Simulation summary

- Zr4Ti2Zn3C3 (space group C2/c): r2SCAN mean Zr Bader volume 14.5 Å3, mean Ti Bader volume 9.9 Å3, mean Zn Bader volume 22.4 Å3, mean C Bader volume 14.1 Å3